Computed values

compound, space group, case, method, remark, surface energy [J/m²]
(010) Zr₄CsSi₄Te₄ surface, Cmmm, another cut, r2SCAN+rVV10, -, 0.43
(221) AlAg₂Zr₂ surface, P4/mbm, -, r²SCAN, -, 1.50
(001) Al₂TeO₆ surface, Pnma, -, r²SCAN, -, 1.92
Sr3LuScO6, C2, (131) surface, r²SCAN, -, 0.57
tolovkite (IrSbS), P2₁3, (110) face, r2SCAN+rVV10, -, 1.89
(102) ZnCs₄Se₄ surface, P2₁/m, -, r2SCAN+rVV10, -, 0.22
(211) B2 zirconium cobalt surface, -, -, r²SCAN, -, 2.18
(111) La₃₂BaCsAs₃₀ surface, P422, -, r²SCAN, perhaps lowered by a distortion, 0.72
(0001) Sc₄Be₆NaSi₁₂O₃₆ surface, P6/m, -, r²SCAN, -, 1.63
(112) IrOs₃TaZrSc₂ surface, Pmm2, -, r²SCAN, -, 2.58
(102) MgNaSCl surface, Pnma, -, r²SCAN, -, 0.39
BaAcSiO3N, Pnma, (001) surface, r²SCAN, -, 1.02
(110) InSr₂Sb₂F surface, P4₂/mcm, -, r2SCAN+rVV10, -, 0.53
(010) CaSc₇V₇O₃₂S surface, I222, -, r²SCAN, -, 0.82
(101) In₂AgTh₅ surface, I4/mcm, -, r²SCAN, -, 1.01
(101̄7) MoBO₃ surface, R3̄c, -, r2SCAN+U, -, 1.47
(110) Sn₃Pt₂Mg surface, Pn3̄m, -, r²SCAN, -, 0.96
(110) BeHgTe₂ surface, P4̄2c, -, r2SCAN+rVV10, -, 0.36
(102) Cd₈CuAg₁₅Ge₈Se₃₂ surface, P4̄, -, r²SCAN, -, 0.40
(331) Th₂La₂O₇ surface, Fd3̄m, another cut, r2SCAN+rVV10, -, 0.98
ThRuTe, F-43m, (100) surface, r²SCAN, -, 0.93
(001) NiFeYSi₂ surface, I4̄m2, -, r²SCAN, -, 1.79
ScHfRe3Al, R3m, (0001) surface, r²SCAN, -, 2.20
(100) In₂CdGeP₄ surface, Pmn2₁, -, r2SCAN+rVV10, -, 0.77